r2SCAN+rVV10 predicts that SiNH (R3m, #160) has a barrier height for layer gliding of 0.83 meV/Å^2. DFT-r2SCAN gives perovskite NiCaH$_{3}$ a ρ$_{calc}$ of 3.94 g/cm³, a decomposition energy ΔE$_{d}$ (compound minus competing phases) of -22 meV per atom, a cohesive energy of the solid of 3.27 eV atom⁻¹ and a density of states at the Fermi energy of 0.16 per eV per atom. DFT-HSE06 gives YGeTe$_{3}$ (P2$_{1}$/c, #14) a computed band gap E$_{g}$ of 1.56 eV. DFT-PBEsol gives Mg$_{5}$Pt$_{6}$In intermetallic (P4/mmm, #123) a ρ$_{calc}$ of 12.42 g/cm³, a decomposition energy ΔE$_{d}$ (compound minus competing phases) of 26 meV per atom and a density of states at the Fermi energy of 0.25 per eV per atom. DFT-r2SCAN gives the lithium vanadium nitride LiV$_{26}$N$_{27}$ (P$\bar{6}$m2, #187) a total magnetic moment per atom of 0.00 Bohr magnetons per atom. DFT-HSE06 predicts that Tl2InAlP4 (I-4) has a computed band gap E$_{g}$ of 1.12 eV. r2SCAN+U+rVV10 predicts that Sr2CuO2I2 (I4/mmm) has an average volume per atom of 22.9 A^3/atom. r2SCAN+rVV10 gives the zinc indium tin nitride ZnIn$_{2}$SnN$_{4}$ (Pc, #7) an average volume per atom of 14.4 A^3/atom. DFT-r2SCAN predicts that the strontium cadmium oxide Sr$_{7}$CdO$_{8}$ (Fm$\bar{3}$m, #225) has a total magnetic moment per atom of 0.00 Bohr magnetons per atom. the study of adsorption in HSE06+D4 (starting from r2SCAN's structures) gives the (011) surface plane of scandium indium oxide Sc$_{3}$InO$_{6}$ (Pcca, #54) an E$_{ads}$ of OH (HSE06+D4) of 1.03 eV. the study of doping limits (r2SCAN, against HSE06's band edges) predicts that the thallium gallium arsenide TlGa$_{3}$As$_{4}$ (I$\bar{4}$2m, #121) has a p-type doping limit above the VBM of -0.21 eV and an upper limit of the Fermi level under n-type doping, measured down from the CBM of -0.70 eV. DFT-r2SCAN gives the (0001) surface of Pt2Ti9N8 (R-3m) a meta-GGA (r2SCAN) adsorption energy for *F of 0.23 eV. DFT-r2SCAN gives the cobalt osmium aluminum boride Co$_{15}$OsAl$_{15}$B (Cm, #8) a total magnetic moment per atom of 0.01 Bohr magnetons per atom. r2SCAN+rVV10 gives TaNCl$_{2}$ (C2/m, #12) a formation energy per atom of -1.52 eV atom⁻¹. DFT-r2SCAN gives the (0001) surface plane of CoGe$_{3}$As$_{6}$ (P$\bar{3}$1m, #162) (spin polarization neglected) a WF of 5.25 eV. r2SCAN+U gives CrGeSbO$_{6}$ (P4$_{2}$nm, #102) a bulk modulus of 233 GPa.